Simulation summary

Within DFT (r2SCAN), Ga2Ba5Ge7 (C2/m, no. 12) is found to have a per-atom electron population of the occupied Ge(4s) states of 1.5, a germanium 4s band centre (filled states only, Fermi level at zero) of -8.22 eV, a per-atom electron population of the occupied Ge(4p) states of 3.2 and a germanium 4p band centre (filled states only, Fermi level at zero) of -2.60 eV. Rh5FeTi4 (P4/mmm, no. 123) was studied in DFT (r2SCAN), where its per-atom electron population of the occupied Ti(3d) states equals 2.7, its titanium 3d band centre (filled states only, Fermi level at zero) equals -2.85 eV, its per-atom electron population of the occupied Fe(3d) states equals 6.5, its iron 3d band centre (filled states only, Fermi level at zero) equals -3.44 eV, its per-atom electron population of the occupied Rh(4d) states equals 8.3 and its rhodium 4d band centre (filled states only, Fermi level at zero) equals -3.47 eV. Within DFT (r2SCAN), Pt2Sr2Si (C2/c, no. 15) is found to have a per-atom electron population of the occupied Pt(5d) states of 9.2, a platinum 5d band centre (filled states only, Fermi level at zero) of -3.62 eV, a per-atom electron population of the occupied Si(3p) states of 3.3 and a silicon 3p band centre (filled states only, Fermi level at zero) of -3.37 eV. SnSrBa (Pnma, no. 62) was studied in DFT (r2SCAN), where its per-atom electron population of the occupied Ba(5p) states equals 6.0, its centroid of the occupied Ba 5p PDOS (E_VBM = 0) equals -14.20 eV, its per-atom electron population of the occupied Sn(5s) states equals 1.7, its centroid of the occupied Sn 5s PDOS (E_VBM = 0) equals -6.33 eV, its per-atom electron population of the occupied Sn(5p) states equals 4.5 and its centroid of the occupied Sn 5p PDOS (E_VBM = 0) equals -0.89 eV.